DFT results

TiCo2Al in P4/mmm, No. 123, +1% biaxial strain in the (110) plane by MACE-MPA-0 (machine-learned potential) => strain energy per atom 2.046 meV/atom, average in-plane stress (tensile positive) 2.660 GPa
β-MnO2 in P42/mnm, +1.5% uniaxial strain along [110] by PET-OMat-S (machine-learned potential) => strain energy per atom 2.455 meV/atom, uniaxial stress (tension positive) 5.266 GPa
Al4P2AsSb in P-42m, -3.6% uniaxial strain along [110] by DFT-LDA => strain energy per atom 10.67 meV/atom, uniaxial stress (tension positive) -4.232 GPa
wurtzite CuCl in P63mc, +1.6% uniaxial strain along [1-100], other dimensions held by PET-OMAD-S+D3(BJ) (machine-learned potential) => strain energy per atom 0.947 meV/atom, uniaxial stress (tension positive) 1.127 GPa